{"compound": "ordered Cs0.25Rb0.25K0.5CdAs", "space_group": "C2/m", "system": "+1.2% axial strain in the [001] direction", "method": "HSE", "computed electronic band gap [eV]": 0.46}
{"compound": "Ga5AlAs6", "space_group": "P31m", "method": "r2SCAN-L", "computed electronic band gap [eV]": 0.92}
{"compound": "ordered W0.5Mo0.5S1.5Te0.5", "space_group": "P3m1", "system": "same cell size and shape as WVS3Te", "method": "r²SCAN", "computed electronic band gap [eV]": 0.00}
{"compound": "GeSn2Te3", "space_group": "C2/m", "method": "HISS+SOC", "remark": "doubtful: the gap is so narrow that the bands may be crossed or inverted", "computed electronic band gap [eV]": 0.14}